We ran r²SCAN+rVV10 on an unsupported 8-cation-layer Hf0.5Zr0.5O2 (011) slab cleaved from the monoclinic P21/c phase (layered Hf/Zr ordering, 3 adsorbed HCl per face, 38 Å² surface cell) (remark: not checked against measurements) and found that its surface energy (mean of both faces, relative to the crystal and free HCl at 0 K) is -0.27 J/m2, its energy relative to the bulk monoclinic (P21/c) phase and free HCl at 0 K is -77.7 meV per cation and its energy change from the bare film (per HCl taken up, negative if favorable) is -1.684 eV.

When C2/m β-Ga2O3 as a free-standing (100) film of 6 cation layers (indices based on a 12.2 × 3.0 × 5.8 Å unit cell, 2×1 supercell, coverage of 5 H2O per 35 Å² on each side) is calculated with one-shot HSE06 on r²SCAN+rVV10 orbitals and geometries (remark: the same calculation in r2SCAN+rVV10 missed its lab check), the surface energy (mean of both faces, relative to the crystal and free H2O at 0 K) is -0.71 J/m2 and the energy change from the bare film (per H2O taken up, negative if favorable) is -0.549 eV.